DFT results

Crystal; Case; Functional; Remark; Result
N_O in amorphous In-Ga-Zn-O (In:Ga:Zn = 1:2:1); O site originally coordinated by Ga (1.84 Å), Zn (1.92 Å) and In (2.10 Å), EF at the CBM, referenced to ½N2 and ½O2; HISS; "a learned potential made the glass; not checked against measurements, and a related check on crystals missed; one site in one model"; E_f (q = +1) 6.73 eV
reactant complex of the gas-phase reaction Al(CH3CH(CH3)O)(CH3)2 + Si(OCH3)(OSiH3)3 → Al(CH3CH(CH3)O)(CH3O)(CH3) + Si(CH3)(OSiH3)3; "singlet; second reactant: a molecular model of a methoxy group; surface modeled: silica"; ωB97X-D3(BJ); -; "ΔS with respect to the free reactants at 298 K and 1 bar -262.8 J/(mol K); sum of Hirshfeld charges on the atoms of the first reactant -0.18 e"